First-principles data

## α-germanium, point defect Si(i), charge +2
r2SCAN results
Si-Ge bond length (3 nearest Ge atoms): 2.57 angstrom
spring constant along the Si–Ge axis for each of the 3 nearest Ge atoms: 3.2 eV/Å²
interatomic distance r(Si–Ge) to the 4th closest Ge atom: 2.58 angstrom
bond-stretching force constant k between Si and its 4th closest Ge atom: 3.2 eV/Å²
Si–Ge distance (5th to 10th nearest Ge atoms): 2.91 angstrom
Si–Ge stretching force constant for the 5th to 10th nearest Ge atoms: 1.4 eV/Å²